| Compound | Space group | Case | Method | Remark | Result | experimental value |
|---|---|---|---|---|---|---|
| Rb2TeBr3Cl3 | Fmm2 | - | MACE-MPA-0 (machine-learned potential) | - | highest zone-centre vibration of the computed cell 249.1 cm⁻¹ | - |
| CoAgSi₄ | R-3m | neutral Ag self-interstitial (Agᵢ), relative to the pure elements, supercell of 24 atoms | DFT (PBEsol) | - | formation energy 0.51 eV | - |
| LiC | Immm | neutral Li vacancy defect (Vac_Li), in the lithium-rich limit, using a cell of 32 atoms | rSCAN | doubtful: it includes the strain energy of another functional's geometry | formation energy 4.56 eV | - |
| TaMnSi₄ | C2/m | (100) face, t_film = 11.7 Å | DFT (PBEsol) | - | magnetic moment 0.22 μB/atom | - |
| Sn₃PbSe₄ | Pm-3m | - | DFT-LDA | doubtful: it includes the strain energy of another functional's geometry | energy of mixing from PbSe and SnSe in the Fm-3m structure 2.533 meV/atom | - |
| K4Br3Cl | Im-3m | neutral Br vacancy, 32-atom cell | DFT (PBEsol) | - | mean outward shift of the defect site's first shell of neighbours 0.011 Å; largest shift of a host atom 0.035 Å | - |
| θ-Al2O3 | C2/m | (100) surface, 17.4 Å film | PBE0@PBE | - | electron affinity 1.83 eV | Al2O3 (phase not stated): electron affinity 1 eV |
| K₃AuGe₄ | Pmmn | (100) face, t_film = 16.4 Å | r2SCAN meta-GGA | - | calculated band gap 0.37 eV | - |
| ordered Ba₁.₅Sr₀.₅In₂O₅ | P1 | - | SevenNet-0 (machine-learned potential) | - | transverse speed of sound in a polycrystal 2.548 km/s; elastic Debye temperature 328.1 K | - |
| SnPtSe₄ | P-3m1 | P on the Se site (P_Se) (next to 3 Pt), 1-in-16 replacement | DFT (PBE) | doubtful: it includes the strain energy of another functional's geometry | substitution energy 0.56 eV | - |
| AuSbO4 | C2/c | - | DFT (PBEsol) | doubtful | hole mass (harmonic mean over directions) 4.495 m_e | - |
| RhCoAl₂ | P4/mmm | (110) face, t_film = 6.2 Å | DFT (PBE) | - | density of states within about 0.2 eV of the Fermi level 0.564 states/eV per atom; spin polarisation near the Fermi level -17.90 %; largest spin moment on one atom 0.441 μB | - |
| cesium monosilicide (CsSi) | Cmcm | (001) face, t_film = 5.8 Å | DFT (PBEsol) | - | density of states within about 0.2 eV of the Fermi level 1.023 states/eV per atom | - |
| rock-salt aluminium nitride | - | S on the N site (S_N), 1-in-27 replacement | AM05 | doubtful | net spin moment of the cell 0.298 μB; largest spin moment on one atom 0.032 μB | - |
| Sc4Zr2TiO12 | R-3 | - | DFT-LDA | doubtful | electron effective mass 2.18 m_e | - |
| FePI | Pmn2₁ | neutral Fe vacancy defect (Vac_Fe), simulation box of 24 atoms | DFT (PBEsol) | doubtful: the moment doesn't fit the electron count, so bands are partly filled on this k-mesh | net spin moment of the cell 1.653 μB; largest spin moment on one atom 0.302 μB | - |